DFT results

We ran HISS on a pair made of a carbon substitutional on oxygen and a vacancy on the oxygen sublattice (C_O–V_O) in baddeleyite-type hafnium dioxide (4-fold Hf-coordinated O site (mean distance 2.20 Å) and 4-fold Hf-coordinated O site (mean distance 2.20 Å), total magnetic moment 1 μB for q = -1 and 0 μB for q = -2, metastable configuration for q = -1) (remark: such values missed their lab check) and found that its vertical emission energy for radiative electron capture at charge state -1 is 0.58 eV and its vertical defect-to-conduction-band transition energy, initial charge -2 is 2.49 eV. When a pair made of a substitutional beryllium atom and a substitutional oxygen atom (Be_C–O_C) in diamond (carbon) (total magnetic moment 1 μB for q = -1 and 0 μB for q = -2) is calculated with HISS (remark: such values missed their lab check), the vertical emission energy for radiative electron capture at charge state -1 is 0.67 eV, the vertical defect-to-conduction-band transition energy, initial charge -2 is 1.22 eV, the E_em^vert (h⁺ capture, initial q = -2) is 4.80 eV and the vertical hole photoionization energy of the defect in charge state -1 is 5.35 eV. We ran DD-r²SCAN on a pair made of a substitutional aluminum atom and carbon at an interstitial site (Al_Si–C_i) in Si (silicon) (total spin moment of 1 μB in the 0 charge state and 0 μB in the -1 charge state, with a metastable structure in the -1 charge state) (remark: such values missed their lab check) and found that its vertical emission energy for radiative electron capture at charge state 0 is 0.15 eV, its vertical defect-to-conduction-band transition energy, initial charge -1 is 0.33 eV, its E_em^vert (h⁺ capture, initial q = -1) is 0.81 eV and its vertical hole photoionization energy of the defect in charge state 0 is 1.00 eV. When Au on Ti's site in rutile TiO2 (space group P42/mnm) (net spin 0 μB at charge +1 and 1 μB at charge 0) is calculated with DFT-r2SCAN (remark: one charge is never the lowest (negative U); depends on the cell's size; a lower state was found; such energies were too low in their lab check), the vertical emission energy for radiative electron capture at charge state +1 is 0.23 eV and the vertical defect-to-conduction-band transition energy, initial charge 0 is 1.92 eV. When Nb on Zr's site in monoclinic ZrO2 (space group P21/c) (net spin 1 μB at charge 0 and 2 μB at charge -1) is calculated with HISS (remark: the host also self-traps holes; such values missed their lab check), the E_em^vert (h⁺ capture, initial q = -1) is 3.99 eV and the vertical hole photoionization energy of the defect in charge state 0 is 5.96 eV. We ran DFT-HSE06 on Ta on Hf's site in HfZrO4 (space group Pc) (net spin 1 μB at charge -2 and 0 μB at charge -3) (remark: one charge is never the lowest (negative U); the host also self-traps holes; such energies were too low in their lab check) and found that its E_em^vert (h⁺ capture, initial q = -3) is 3.94 eV. We ran DFT-HSE06 on an oxygen substitutional on fluorine (O_F) in CaF2 (calcium fluoride) (space group Fm-3m, #225) (total magnetic moment 0 μB for q = +1 and 1 μB for q = 0) (remark: a lower electronic state was found; such energies were too low in their lab check) and found that its vertical emission energy for radiative electron capture at charge state +1 is 1.59 eV and its vertical hole photoionization energy of the defect in charge state +1 is 7.85 eV. We ran HISS on N on O's site next to interstitial Li in α-quartz SiO2 (space group P3221) (net spin 1 μB at charge +1 and 0 μB at charge 0) (remark: such values missed their lab check) and found that its vertical emission energy for radiative electron capture at charge state +1 is 4.43 eV, its vertical defect-to-conduction-band transition energy, initial charge 0 is 7.32 eV, its E_em^vert (h⁺ capture, initial q = 0) is 1.66 eV and its vertical hole photoionization energy of the defect in charge state +1 is 4.54 eV. When a pair made of a vacancy on the silicon sublattice and hydrogen at an interstitial site (V_Si–H_i) in zinc blende Si0.5Ge0.5 (ordered alloy, total magnetic moment 1 μB for q = 0 and 2 μB for q = -1) is calculated with DFT-HSE06 (remark: the spin is unsure; such energies were too low in their lab check), the vertical emission energy for radiative electron capture at charge state 0 is 0.48 eV, the vertical defect-to-conduction-band transition energy, initial charge -1 is 0.79 eV, the E_em^vert (h⁺ capture, initial q = -1) is 0.31 eV and the vertical hole photoionization energy of the defect in charge state 0 is 0.61 eV. We ran HISS on a pair made of a nitrogen substitutional on oxygen and hydrogen at an interstitial site (N_O–H_i) in bixbyite indium sesquioxide (space group Ia-3, #206) (total spin moment of 1 μB in the +1 charge state and 0 μB in the 0 charge state, with a metastable structure in the +1 charge state) (remark: one charge is never the lowest (negative U); such values missed their lab check) and found that its vertical emission energy for radiative electron capture at charge state +1 is 1.08 eV and its vertical defect-to-conduction-band transition energy, initial charge 0 is 3.24 eV. We ran DD-r²SCAN on an iron substitutional on silicon (Fe_Si) in 3C-silicon carbide (total magnetic moment 2 μB for q = +2 and 1 μB for q = +1) (remark: the spin is unsure; such values missed their lab check) and found that its vertical emission energy for radiative electron capture at charge state +2 is 2.04 eV, its vertical defect-to-conduction-band transition energy, initial charge +1 is 2.40 eV, its E_em^vert (h⁺ capture, initial q = +1) is 0.20 eV and its vertical hole photoionization energy of the defect in charge state +2 is 0.56 eV. We ran DFT-HSE06 on an osmium substitutional on gallium (Os_Ga) in GaP (gallium(III) phosphide) (total magnetic moment 2 μB for q = -1 and 3 μB for q = -2) (remark: the spin is unsure; such energies were too low in their lab check) and found that its vertical emission energy for radiative electron capture at charge state -1 is 0.14 eV, its vertical defect-to-conduction-band transition energy, initial charge -2 is 0.45 eV, its E_em^vert (h⁺ capture, initial q = -2) is 1.81 eV and its vertical hole photoionization energy of the defect in charge state -1 is 2.12 eV. We ran DD-r²SCAN on As on O's site in wurtzite ZnO (space group P63mc) (net spin 1 μB at charge +2 and 2 μB at charge +1, in a metastable form at charge +2) (remark: one charge is never the lowest (negative U); a lower electronic state was found; such values missed their lab check) and found that its vertical emission energy for radiative electron capture at charge state +2 is 1.92 eV, its vertical defect-to-conduction-band transition energy, initial charge +1 is 3.20 eV, its E_em^vert (h⁺ capture, initial q = +1) is 0.15 eV and its vertical hole photoionization energy of the defect in charge state +2 is 1.43 eV. When a rhodium substitutional on indium (Rh_In) in InP (indium(III) phosphide) (total magnetic moment 2 μB for q = 0 and 3 μB for q = -1) is calculated with DD-r²SCAN (remark: the spin is unsure; such values missed their lab check), the vertical emission energy for radiative electron capture at charge state 0 is 0.47 eV, the vertical defect-to-conduction-band transition energy, initial charge -1 is 0.82 eV, the E_em^vert (h⁺ capture, initial q = -1) is 0.65 eV and the vertical hole photoionization energy of the defect in charge state 0 is 1.01 eV. When B on Ga's site next to Be on Ga's site in wurtzite GaN (space group P63mc) (net spin 1 μB at charge 0 and 0 μB at charge -1) is calculated with DD-r²SCAN (remark: the pair isn't bound at some charges; such values missed their lab check), the vertical emission energy for radiative electron capture at charge state 0 is 1.40 eV and the vertical hole photoionization energy of the defect in charge state 0 is 2.30 eV. When a vacancy on the germanium sublattice (V_Ge) in rutile germanium oxide (space group P42/mnm, #136) (total magnetic moment 2 μB for q = -2 and 1 μB for q = -3) is calculated with DFT-r2SCAN (remark: such energies were too low in their lab check), the vertical emission energy for radiative electron capture at charge state -2 is 0.95 eV, the vertical defect-to-conduction-band transition energy, initial charge -3 is 2.18 eV, the E_em^vert (h⁺ capture, initial q = -3) is 0.33 eV and the vertical hole photoionization energy of the defect in charge state -2 is 1.56 eV.